Calculated properties

Ca3 O4 Zn1 (space group No. 215) by HSEsol => calculated bandgap energy 3.8 eV